Calculated properties

At the DFT-PBE level, tetragonal Ni4HoP2 (space group No. 136) shows a mean atomic volume of 12.8 Å³/atom.